Relaxed structures from a DFT study of Pt on Si's site next to interstitial F in Si (Fd-3m)

They can include metastable forms and reference structures, such as a clean host or a free molecule. Learned potentials proposed many of the starting structures, and made any amorphous part.

A periodic cell (FPtSi255, charge +1), relaxed in DD-r2SCAN (8.5% exact exchange):
257
Lattice="-10.8755 10.8755 10.8755 10.8755 -10.8755 10.8755 10.8755 10.8755 -10.8755" pbc="T T T"
Si 10.875 10.873 -10.873
Si 10.872 8.163 -8.163
Si 8.156 10.878 -8.151
Si 9.511 6.809 -6.808
Si 14.915 6.771 -6.771
Si 6.795 9.517 -6.796
Si 12.228 9.52 -6.798
Si 10.873 5.457 -5.457
Si 16.301 5.426 -5.426
Si 8.153 8.158 -5.438
Si 13.576 8.161 -5.429
Si 4.078 4.08 -4.079
Si 9.512 4.108 -4.108
Si 14.947 4.072 -4.072
Si 6.791 6.798 -4.081
Si 12.223 6.803 -4.076
Si 9.512 9.517 -4.078
Si 6.795 12.236 -4.079
Si 4.079 14.955 -4.078
Si 10.903 2.776 -2.775
Si 5.438 2.718 -2.718
Si 16.33 2.725 -2.724
Si 2.72 5.438 -2.72
Si 8.153 5.439 -2.72
Si 13.599 5.455 -2.724
Si 5.426 8.156 -2.73
Si 10.867 8.16 -2.715
Si 2.718 10.874 -2.72
Si 8.152 10.875 -2.72
Si 5.437 13.595 -2.72
Si 2.719 16.313 -2.72
Si 4.074 1.361 -1.361
Si 9.54 1.437 -1.437
Si 14.978 1.37 -1.37
Si 20.389 1.353 -1.353
Si 1.36 4.079 -1.358
Si 6.798 4.073 -1.358
Si 12.245 4.103 -1.37
Si 4.078 6.795 -1.36
Si 9.51 6.798 -1.359
Si 1.361 9.516 -1.357
Si 6.79 9.514 -1.366
Si 12.228 9.515 -1.353
Si 4.079 12.234 -1.36
Si 9.516 12.232 -1.362
Si 11.07 0.195 -0.195
Si 5.43 0 0.001
Si 16.32 0.002 -0.002
Si 2.72 2.719 0.001
Si 8.176 2.717 -0.007
Si 13.651 2.776 -0.028
Si 0.002 5.436 0.004
Si 5.44 5.434 -0.001
Si 10.877 5.445 -0.002
Si 2.72 8.153 0
Si 8.151 8.156 -0.002
Si 5.435 10.872 -0.002
Si 10.873 10.876 0.002
Si 2.706 13.582 -0.005
Si 8.156 13.589 -0.001
Si 5.394 16.27 -0.021
Si 2.713 19.032 -0.001
F 10.133 -0.741 0.742
Si 6.834 1.315 1.34
Si 12.312 1.437 1.336
Si 4.068 -1.358 1.359
Si 14.959 -1.355 1.355
Si 20.388 -1.357 1.357
Si 1.356 1.362 1.359
Si 17.673 1.359 1.365
Si -1.359 4.078 1.363
Si 4.094 4.062 1.358
Si 9.52 4.084 1.355
Si 14.983 4.108 1.364
Si 1.366 6.79 1.361
Si 6.796 6.795 1.358
Si 12.234 6.798 1.365
Si -1.358 9.518 1.363
Si 4.078 9.512 1.358
Si 9.518 9.513 1.357
Si 1.352 12.228 1.361
Si 6.798 12.228 1.356
Si 4.056 14.932 1.366
Si 1.352 17.674 1.356
Pt 8.509 -2.366 2.366
Si 5.374 -2.743 2.743
Si 16.313 -2.716 2.716
Si 2.713 0.001 2.72
Si 13.592 0.007 2.699
Si -0.001 2.72 2.723
Si 5.467 2.695 2.714
Si 10.882 2.717 2.699
Si 16.314 2.72 2.722
Si -2.718 5.438 2.722
Si 2.729 5.426 2.72
Si 8.159 5.438 2.716
Si 13.595 5.439 2.722
Si 0.002 8.151 2.719
Si 5.437 8.154 2.718
Si 10.877 8.156 2.724
Si 2.715 10.868 2.716
Si 8.162 10.872 2.713
Si -0.008 13.591 2.716
Si 5.429 13.577 2.714
Si 2.701 16.305 2.714
Si 10.807 -2.772 2.772
Si 8.103 -0.068 2.772
Si 12.19 -1.34 4.041
Si 9.535 1.315 4.041
Si 14.947 -4.071 4.071
Si -1.362 1.367 4.086
Si 4.077 1.361 4.07
Si 14.948 1.358 4.077
Si -4.078 4.081 4.084
Si 1.36 4.079 4.08
Si 6.804 4.072 4.071
Si 12.233 4.073 4.077
Si -1.359 6.796 4.08
Si 4.08 6.792 4.078
Si 9.517 6.795 4.079
Si -4.08 9.517 4.08
Si 1.359 9.51 4.077
Si 6.808 9.511 4.067
Si -1.366 12.235 4.077
Si 4.076 12.224 4.073
Si 9.519 12.228 4.077
Si 6.77 14.916 4.105
Si 1.348 14.952 4.073
Si 9.477 -4.152 4.152
Si 6.723 -1.397 4.152
Si 16.306 -5.434 5.434
Si 13.57 -2.713 5.408
Si -0.004 0.002 5.44
Si 10.875 0 5.445
Si 16.309 0.002 5.435
Si -2.72 2.73 5.449
Si 2.719 2.721 5.438
Si 8.161 2.695 5.408
Si 13.593 2.718 5.437
Si -5.435 5.441 5.444
Si 0.001 5.441 5.441
Si 5.441 5.432 5.434
Si 10.877 5.434 5.435
Si -2.717 8.159 5.437
Si 2.72 8.154 5.437
Si 8.157 8.154 5.438
Si -5.435 10.877 5.442
Si 0.002 10.878 5.431
Si 5.456 10.874 5.419
Si -2.722 13.596 5.437
Si 2.724 13.6 5.421
Si 8.161 13.577 5.446
Si 10.897 -5.481 5.481
Si 8.132 -2.743 5.501
Si 5.394 0.022 5.481
Si 9.509 -6.819 6.819
Si 6.77 -4.105 6.835
Si 12.236 -4.07 6.798
Si 4.056 -1.366 6.819
Si 9.517 -1.358 6.807
Si 14.937 -1.358 6.782
Si 1.358 1.36 6.796
Si 6.805 1.361 6.798
Si 12.236 1.361 6.801
Si -1.358 4.094 6.813
Si 4.079 4.079 6.796
Si 9.517 4.062 6.782
Si -4.072 6.804 6.804
Si 1.358 6.799 6.802
Si 6.798 6.792 6.795
Si 12.235 6.795 6.797
Si -6.782 9.518 6.813
Si -1.356 9.52 6.792
Si 4.108 9.512 6.767
Si 9.517 9.512 6.797
Si -4.077 12.234 6.802
Si 1.37 12.246 6.772
Si 6.802 12.224 6.8
Si 8.156 5.426 8.146
Si 2.775 10.903 8.1
Si 10.88 -8.169 8.17
Si 8.161 -5.446 8.175
Si 5.429 -2.714 8.175
Si 10.876 -2.719 8.163
Si 2.706 0.005 8.17
Si 8.156 0.001 8.162
Si -0.002 2.72 8.157
Si 5.437 2.721 8.156
Si 10.874 2.719 8.156
Si 2.718 5.438 8.158
Si -2.714 5.467 8.181
Si -5.409 8.162 8.181
Si 0.006 8.176 8.159
Si 5.438 8.154 8.155
Si 10.875 8.153 8.156
Si -8.156 10.874 8.157
Si -2.7 10.882 8.159
Si 8.159 10.868 8.16
Si 1.437 9.54 9.439
Si 6.802 -6.799 9.527
Si 4.075 -4.073 9.527
Si 9.519 -4.077 9.523
Si 6.798 -1.356 9.523
Si 4.079 1.36 9.517
Si 9.516 1.362 9.519
Si -4.071 4.078 9.514
Si 1.361 4.075 9.515
Si 6.795 4.079 9.516
Si 12.233 4.079 9.515
Si -6.798 6.805 9.514
Si 4.073 6.799 9.518
Si 9.514 6.79 9.509
Si 6.798 9.51 9.516
Si 12.232 9.516 9.514
Si -1.341 6.834 9.56
Si -4.042 9.535 9.56
Si 8.159 -8.16 10.883
Si 5.456 -5.419 10.878
Si 2.715 -2.716 10.883
Si 8.162 -2.713 10.879
Si 5.435 0.003 10.879
Si 10.873 -0.002 10.875
Si 2.718 2.72 10.877
Si 8.152 2.72 10.876
Si -0.001 5.43 10.876
Si 5.434 5.441 10.874
Si 10.871 5.436 10.873
Si -2.772 8.104 10.944
Si 2.716 8.176 10.869
Si 8.156 8.151 10.874
Si 6.808 -4.067 12.24
Si 4.078 -1.358 12.239
Si 1.361 1.357 12.235
Si 6.79 1.367 12.237
Si -1.359 4.069 12.234
Si 4.062 4.094 12.233
Si 9.512 4.079 12.234
Si 1.315 6.834 12.216
Si 6.795 6.796 12.234
Si -4.153 6.723 12.273
Si 5.437 -2.718 13.597
Si 2.72 0 13.598
Si 8.151 0.002 13.595
Si 0.001 2.713 13.595
Si 5.426 2.73 13.595
Si -2.744 5.375 13.619
Si 8.153 5.438 13.593
Si 2.694 5.467 13.589
Si 1.361 4.078 14.946
Si 4.08 -4.077 14.959
Si 1.366 -1.361 14.961
Si 4.078 1.36 14.956
Si 6.791 4.081 14.953
Si 2.729 -2.719 16.325
Si 0.002 -0.004 16.315
Si 2.72 2.72 16.313
Si 1.36 1.358 17.672

A periodic cell (FPtSi255, net moment 1 μB), relaxed in DD-r2SCAN (8.5% exact exchange):
257
Lattice="-10.8755 10.8755 10.8755 10.8755 -10.8755 10.8755 10.8755 10.8755 -10.8755" pbc="T T T"
Si 6.8 9.518 -6.801
Si 12.22 9.515 -6.814
Si 9.512 12.237 -6.803
Si 13.57 8.151 -5.46
Si 5.437 5.44 -5.438
Si 8.158 8.153 -5.445
Si 5.444 10.876 -5.441
Si 10.868 10.873 -5.446
Si 4.077 4.081 -4.078
Si 6.803 6.795 -4.081
Si 12.228 6.795 -4.083
Si 4.09 9.515 -4.079
Si 9.514 9.514 -4.084
Si 6.8 12.24 -4.084
Si 4.078 14.95 -4.074
Si 16.316 2.726 -2.717
Si 2.721 5.447 -2.72
Si 8.161 5.431 -2.726
Si 13.585 5.431 -2.723
Si 5.449 8.154 -2.721
Si 10.871 8.154 -2.723
Si 2.733 10.853 -2.7
Si 8.159 10.877 -2.724
Si 5.442 13.593 -2.717
Si 2.708 16.291 -2.707
Si 14.955 1.366 -1.36
Si 1.359 4.093 -1.359
Si 6.811 4.066 -1.365
Si 12.23 4.072 -1.364
Si 4.108 6.779 -1.36
Si 9.517 6.792 -1.363
Si 14.936 6.791 -1.362
Si 6.804 9.516 -1.362
Si 12.225 9.513 -1.36
Si 4.086 12.233 -1.357
Si 9.513 12.228 -1.352
Si 4.076 17.662 -1.364
Si 1.393 9.517 -1.295
Si 1.355 14.919 -1.339
Si 10.875 0.008 0.001
Si 16.311 0.004 0.001
Si 2.719 2.722 -0.005
Si 8.164 2.711 -0.001
Si 13.597 2.724 0
Si 5.462 5.422 -0.003
Si 10.874 5.432 -0.002
Si -0.006 5.452 0.007
Si 2.772 8.145 -0.002
Si 8.162 8.155 -0.003
Si 13.582 8.152 0
Si 5.45 10.876 -0.001
Si 10.871 10.869 0.007
Si 2.733 13.575 0.023
Si 2.72 19.026 -0.004
Si 1.355 1.361 1.346
Si 1.467 6.718 1.348
Si 9.518 -1.355 1.36
Si 14.953 -1.354 1.364
Si 6.809 1.346 1.356
Si 12.239 1.363 1.362
Si 17.668 1.364 1.362
Si 4.117 4.046 1.352
Si -1.357 4.08 1.356
Si 9.521 4.072 1.36
Si 14.957 4.087 1.36
Si 6.811 6.791 1.358
Si 12.229 6.791 1.364
Si 4.11 9.508 1.368
Si 9.516 9.508 1.368
Si 1.392 12.171 1.358
Si 6.804 12.238 1.36
Si 4.09 14.955 1.36
Si 1.359 17.664 1.354
F -0.646 8.942 1.928
Si 5.438 -2.719 2.717
Si 10.87 -2.708 2.726
Si 16.314 -2.717 2.719
Si 2.705 -0.004 2.7
Si 8.161 -0.004 2.723
Si 13.595 0.005 2.725
Si 19.032 0 2.712
Si 0 2.717 2.714
Si 5.457 2.698 2.72
Si 10.878 2.717 2.724
Si 16.31 2.725 2.723
Si 2.782 5.38 2.74
Si 8.164 5.434 2.718
Si 13.591 5.434 2.725
Si 10.873 8.147 2.729
Si 5.461 8.151 2.725
Si 2.771 10.878 2.73
Si 8.162 10.879 2.721
Si 0.034 13.573 2.682
Si 5.448 13.597 2.722
Si 2.722 16.309 2.715
Si -0.005 19.025 2.708
Si 0.289 7.927 2.949
Si -1.346 12.245 4.041
Si 9.514 -4.071 4.085
Si 14.952 -4.073 4.079
Si 6.797 -1.361 4.079
Si 12.235 -1.354 4.087
Si 4.059 1.354 4.054
Si 9.519 1.356 4.084
Si 14.951 1.364 4.089
Si 1.367 4.06 4.08
Si 6.806 4.076 4.075
Si 12.236 4.07 4.091
Si -1.346 6.747 4.129
Si 4.107 6.789 4.087
Si 9.519 6.783 4.092
Si 6.811 9.518 4.085
Si 12.229 9.512 4.085
Si 4.107 12.236 4.097
Si 1.357 14.951 4.067
Si -1.362 17.667 4.071
Si 4.076 17.672 4.074
Si 1.466 9.529 4.157
Si 10.876 -5.43 5.442
Si 8.16 -2.711 5.449
Si 13.598 -2.714 5.442
Si 5.402 -0.005 5.404
Si -2.719 2.726 5.429
Si 2.717 2.706 5.439
Si 8.155 2.718 5.435
Si 5.452 5.43 5.446
Si -2.71 8.176 5.421
Si 8.164 8.158 5.442
Si 13.591 8.151 5.441
Si -0.006 10.869 5.423
Si -2.714 13.586 5.423
Si 2.721 13.595 5.428
Si 0 16.309 5.43
Si 10.873 0 5.451
Si 13.584 2.707 5.461
Si 0.024 5.4 5.475
Si 10.872 5.418 5.458
Si 2.781 8.136 5.495
Si 5.462 10.879 5.453
Si 6.737 1.376 6.742
Si 9.517 -6.786 6.803
Si 6.792 -4.075 6.796
Si 12.232 -4.067 6.8
Si 4.038 -1.357 6.764
Si 9.512 -1.348 6.818
Si 12.23 1.339 6.832
Si 1.347 1.355 6.793
Si 9.513 4.05 6.826
Si -1.363 4.061 6.814
Si 4.064 4.084 6.792
Si -4.076 6.807 6.781
Si 1.367 6.796 6.816
Si 6.806 6.801 6.8
Si 12.236 6.785 6.805
Si -1.357 9.519 6.796
Si 4.117 9.524 6.83
Si 9.52 9.515 6.804
Si -4.076 12.233 6.787
Si 1.359 12.235 6.783
Si 6.811 12.241 6.81
Si -1.358 14.949 6.786
Si 4.077 14.954 6.794
Si 5.372 -2.732 8.109
Si 2.7 -0.003 8.149
Si 8.062 0.015 8.088
Si 5.415 2.729 8.147
Si -2.719 5.447 8.15
Si -5.435 13.593 8.15
Si -0.002 13.588 8.148
Si 10.873 -8.148 8.163
Si 8.162 -5.422 8.165
Si 10.909 -2.681 8.178
Si -0.003 2.708 8.167
Si 10.851 2.663 8.213
Si 2.717 5.437 8.17
Si 8.155 5.441 8.158
Si -5.44 8.153 8.151
Si 0 8.162 8.159
Si 5.457 8.156 8.178
Si 10.878 8.152 8.159
Si -2.722 10.875 8.153
Si 2.719 10.881 8.153
Si 8.164 10.877 8.165
Si 6.692 -1.339 9.431
Si 9.517 -9.511 9.519
Si 6.8 -6.787 9.518
Si 9.53 -4.041 9.506
Si 4.046 1.374 9.502
Si 9.312 1.365 9.512
Si -4.076 4.084 9.511
Si 1.347 4.083 9.52
Si 6.736 4.134 9.5
Si -1.363 6.804 9.515
Si 4.059 6.822 9.522
Si 9.519 6.792 9.519
Si -9.511 9.514 9.512
Si -4.082 9.514 9.511
Si 1.355 9.529 9.515
Si 6.809 9.52 9.53
Si -6.796 12.236 9.51
Si -1.358 12.232 9.511
Pt 10.891 0.171 10.704
Si 8.071 -2.674 10.76
Si 8.153 -8.153 10.876
Si 5.444 -5.424 10.876
Si 5.394 0.016 10.86
Si -2.717 2.725 10.874
Si 2.7 2.727 10.878
Si 8.062 2.789 10.861
Si -5.431 5.441 10.875
Si -0.008 5.447 10.878
Si 10.873 5.425 10.875
Si 5.402 5.472 10.881
Si -2.719 8.164 10.875
Si 2.705 8.176 10.88
Si 8.161 8.153 10.88
Si -5.439 10.874 10.872
Si 9.195 -0.867 11.743
Si 6.805 -4.037 12.223
Si 4.059 -1.354 12.229
Si 1.35 1.36 12.239
Si 6.692 1.444 12.215
Si -1.362 4.084 12.237
Si 4.038 4.111 12.233
Si 9.512 4.058 12.224
Si -4.075 6.801 12.233
Si 1.344 6.814 12.237
Si 6.797 6.797 12.237
Si -6.798 9.512 12.23
Si 9.518 9.516 12.231
Si 8.072 0.115 13.55
Si 8.166 -5.421 13.575
Si 5.426 -2.709 13.585
Si 2.706 0 13.599
Si -0.004 2.723 13.597
Si 5.372 2.766 13.608
Si -2.718 5.445 13.598
Si 8.16 5.427 13.587
Si 2.695 5.46 13.6
Si 6.799 -6.78 14.945
Si 6.805 -1.347 14.913
Si 4.076 -4.076 14.952
Si -1.359 1.363 14.959
Si 4.061 1.362 14.96
Si -4.073 4.082 14.956
Si 1.352 4.083 14.957
Si 6.792 4.08 14.951
Si 5.434 -5.435 16.311
Si -0.001 0.002 16.319
Si 5.444 0 16.299
Si -2.714 2.726 16.32
Si 2.709 2.723 16.321
Si -5.438 5.438 16.311
Si 4.081 -1.36 17.664
Si 1.354 1.364 17.68
Si 2.722 0 19.027
Si 0 -0.001 21.743

A periodic cell (FPtSi255, charge -1), relaxed in DD-r2SCAN (8.5% exact exchange):
257
Lattice="-10.8755 10.8755 10.8755 10.8755 -10.8755 10.8755 10.8755 10.8755 -10.8755" pbc="T T T"
Si 8.149 10.871 -8.147
Si 12.175 9.526 -6.856
Si 9.507 6.816 -6.791
Si 6.781 9.52 -6.778
Si 9.517 12.228 -6.787
Si 6.801 14.925 -6.782
Si 13.483 8.116 -5.548
Si 10.856 5.441 -5.433
Si 5.435 5.473 -5.403
Si 8.15 8.168 -5.422
Si 5.413 10.87 -5.407
Si 8.154 13.574 -5.42
Si 4.081 4.083 -4.069
Si 9.504 4.086 -4.068
Si 12.21 6.789 -4.08
Si 9.516 9.521 -4.065
Si 6.792 12.223 -4.06
Si 4.087 14.959 -4.075
Si 6.789 6.824 -4.046
Si 4.037 9.52 -4.035
Si 2.718 5.433 -2.704
Si 8.152 5.447 -2.705
Si 13.573 5.418 -2.727
Si 5.419 8.169 -2.689
Si 10.876 8.159 -2.708
Si 8.154 10.871 -2.699
Si 5.431 13.589 -2.71
Si 2.753 16.349 -2.721
Si 9.51 1.358 -1.36
Si 1.373 4.05 -1.355
Si 17.666 4.045 -1.365
Si 6.792 4.081 -1.355
Si 12.219 4.063 -1.359
Si 1.403 15.011 -1.356
Si 4.053 6.809 -1.336
Si 9.518 6.798 -1.348
Si 14.929 6.754 -1.349
Si 6.791 9.517 -1.338
Si 4.064 12.232 -1.349
Si 1.257 9.542 -1.246
Si 2.735 2.699 -0.002
Si 8.158 2.723 0.004
Si 13.563 2.685 -0.001
Si 19.033 2.701 0.002
Si 0.022 5.399 0.005
Si 5.425 5.438 0.007
Si 10.884 5.441 0.008
Si 16.268 5.361 -0.001
Si 8.153 8.148 0.011
Si 2.677 8.158 0.03
Si 5.425 10.873 0.012
Si 2.725 13.613 0.001
Si 0.008 16.338 -0.003
Si -0.109 10.989 0.131
Si 4.088 14.961 1.348
Si 4.09 -1.355 1.36
Si 9.507 -1.363 1.366
Si 14.944 -1.359 1.364
Si 12.212 1.34 1.368
Si 17.668 1.35 1.363
Si 1.368 1.352 1.361
Si 6.801 1.362 1.367
Si 14.916 4.026 1.361
Si -1.358 4.057 1.362
Si 4.072 4.074 1.368
Si 9.52 4.079 1.368
Si 1.311 6.807 1.392
Si 6.792 6.786 1.372
Si 12.257 6.804 1.36
Si 4.059 9.516 1.37
Si 9.522 9.513 1.351
Si 6.795 12.234 1.355
Si 1.371 12.275 1.385
Si -1.348 14.992 1.371
Si 1.364 17.691 1.351
Si -0.136 8.25 2.583
Si -2.589 10.988 2.61
Si 5.447 -2.717 2.72
Si 10.867 -2.712 2.732
Si 16.304 -2.713 2.728
Si 2.73 0 2.723
Si 8.157 0.002 2.73
Si 13.585 -0.005 2.73
Si 0.004 2.706 2.724
Si 5.438 2.717 2.727
Si 10.872 2.715 2.732
Si 16.308 2.703 2.726
Si -2.715 5.399 2.742
Si 2.7 5.437 2.715
Si 8.156 5.427 2.734
Si 13.607 5.434 2.72
Si 5.425 8.15 2.72
Si 10.888 8.163 2.711
Si 2.699 10.873 2.733
Si 8.156 10.865 2.705
Si 0.018 13.64 2.738
Si 5.432 13.589 2.71
Si -2.722 16.338 2.727
Si 2.723 16.317 2.701
Si -0.038 19.038 2.681
Si -1.328 6.807 4.03
Si -3.966 9.542 3.977
Si 1.302 9.475 4.021
Si 9.515 -4.071 4.101
Si 14.946 -4.071 4.09
Si 6.8 -1.361 4.09
Si 12.227 -1.357 4.099
Si 4.096 1.351 4.099
Si 9.515 1.355 4.1
Si 14.949 1.353 4.088
Si 1.364 4.067 4.084
Si 6.802 4.058 4.103
Si 12.239 4.081 4.083
Si 4.066 6.786 4.079
Si 9.521 6.808 4.067
Si 6.792 9.513 4.069
Si 4.071 12.231 4.075
Si 9.523 12.215 4.056
Si -1.335 12.275 4.091
Si 6.797 14.938 4.063
Si -4.076 15.011 4.123
Si 1.37 14.984 4.09
Si 4.075 17.665 4.055
Si 0.004 0 5.449
Si 2.726 2.711 5.446
Si 13.598 2.72 5.445
Si -5.424 5.433 5.438
Si -0.005 5.437 5.42
Si 5.434 5.432 5.44
Si 10.875 5.452 5.426
Si -2.69 8.158 5.396
Si 2.689 8.158 5.408
Si 8.156 8.161 5.429
Si 0.013 10.873 5.418
Si 5.43 10.869 5.431
Si -2.719 13.613 5.445
Si 2.716 13.595 5.436
Si 8.155 13.561 5.408
Si 5.429 16.293 5.417
Si 10.876 -5.441 5.451
Si 8.159 -2.704 5.467
Si 13.582 -2.721 5.457
Si 5.439 -0.027 5.469
Si 10.869 -0.002 5.468
Si 8.146 2.682 5.48
Si 3.926 -1.409 6.646
Si 6.806 -4.122 6.774
Si 12.227 -4.077 6.825
Si 1.379 1.351 6.815
Si 12.233 1.374 6.814
Si -1.352 4.074 6.791
Si 4.088 4.065 6.808
Si 9.513 4.102 6.783
Si -4.056 6.809 6.773
Si 1.359 6.786 6.786
Si 6.791 6.806 6.788
Si 12.246 6.804 6.79
Si -6.755 9.52 6.757
Si -1.35 9.516 6.779
Si 4.055 9.509 6.774
Si 9.52 9.516 6.788
Si -4.069 12.232 6.784
Si 1.355 12.231 6.791
Si 6.794 12.22 6.787
Si 4.076 14.943 6.796
Si 9.518 -1.352 6.854
Si 6.818 1.299 6.885
Si 5.21 -2.864 7.93
Si 8.155 -5.515 8.112
Si 10.937 2.824 8.136
Si -2.713 5.438 8.145
Si 8.154 5.457 8.148
Si -5.409 8.169 8.139
Si 0.001 8.15 8.145
Si 5.419 8.162 8.139
Si 10.884 8.163 8.149
Si -8.127 10.87 8.132
Si -2.707 10.873 8.145
Si 2.711 10.869 8.149
Si 10.867 -2.726 8.2
Si 2.749 -0.027 8.159
Si 13.532 -0.003 8.217
Si 0.007 2.717 8.158
Si 5.456 2.715 8.176
Si 2.72 5.432 8.154
Si 8.157 10.87 8.151
Si -5.43 13.589 8.151
Si -0.009 13.589 8.152
Si 5.432 13.573 8.151
Si 8.295 0.067 8.282
F 5.892 -1.549 8.611
Si 9.541 -4.208 9.455
Si 1.37 -1.361 9.52
Si 4.165 1.299 9.538
Si -1.353 1.363 9.521
Si 9.623 1.516 9.524
Si -4.074 4.081 9.511
Si 1.383 4.058 9.522
Si 6.799 4.109 9.518
Si -6.766 6.824 9.508
Si -1.348 6.786 9.512
Si 4.068 6.806 9.511
Si 9.517 6.81 9.508
Si -9.498 9.52 9.501
Si -4.057 9.517 9.511
Si 1.349 9.513 9.511
Si 6.779 9.516 9.499
Si -6.779 12.223 9.511
Si 4.067 12.22 9.514
Si 9.518 12.225 9.512
Si 7.545 -0.961 10.265
Si 8.078 -3.072 10.799
Si 2.747 -2.704 10.879
Si 0.01 0.002 10.877
Si -2.716 2.723 10.878
Si 2.76 2.682 10.866
Si 8.162 2.78 10.882
Si -5.425 5.447 10.872
Si 0.014 5.427 10.875
Si 5.428 5.457 10.874
Si -2.708 8.148 10.873
Si -8.142 8.168 10.869
Si 2.709 8.161 10.876
Si 8.136 8.161 10.856
Si -10.866 10.871 10.869
Si -5.419 10.871 10.874
Si -0.015 10.865 10.876
Si 5.431 10.87 10.877
Si 5.562 0.067 11.015
Pt 9.294 -1.379 12.013
Si 4.134 -1.352 12.238
Si 1.38 1.355 12.235
Si -1.352 4.079 12.24
Si 4.064 4.102 12.232
Si -4.068 6.798 12.237
Si 1.347 6.808 12.241
Si 6.788 6.81 12.237
Si 9.489 9.521 12.209
Si 6.735 -4.209 12.261
Si 6.804 1.516 12.343
Si 5.48 -2.726 13.587
Si 2.748 -0.002 13.589
Si 0.012 2.716 13.592
Si -2.712 5.441 13.604
Si 2.706 5.452 13.595
Si 5.416 2.824 13.657
Si 4.105 -4.077 14.947
Si 1.379 -1.357 14.947
Si 4.094 1.374 14.953
Si 1.363 4.082 14.959
Si 2.737 -2.721 16.302
Si 0.01 -0.005 16.305
Si 5.497 -0.003 16.251
Si 2.726 2.72 16.318
Si -1.358 4.026 17.636
Si 1.368 1.353 17.669
Si 0.006 2.703 19.028
